Computed values

With r²SCAN, we obtain for C11b WSi2 with C substituted on Si sites at the (103)[010] symmetric tilt grain boundary (substitutional at a Si site 1.0 Å from the GB plane, one solute per 1.00 nm²) (remark: not checked against measurements; the solute relaxes over 1 Å off that site) a segregation energy relative to a substitutional site in bulk WSi2 (negative = favorable segregation) of -1.20 eV.